DFT results

Within transition-state theory on r²SCAN+rVV10 (no better than guessing on published processes), the initial uptake of bis(ethylcyclopentadienyl)ruthenium after the inhibitor butylphosphonic acid (100 Pa; a full layer wherever it stays) on pristine Ru(0001) compared to a-Al2O3 with a surface OH density of 7.2 per nm² (precursor pressure at the surface 10 Pa) (remark: this method missed its lab check on sticking probabilities; first steps on ideal surfaces, not a film's selectivity; one patch of a glass that a learned potential made; the slab has a lower form; this approach missed its lab check on selectivity; uptake on Ru(0001) may be too low) is found to have a lg of the substrate-to-substrate uptake rate ratio, Ru(0001) divided by Al2O3, T = 150 °C of -43.3.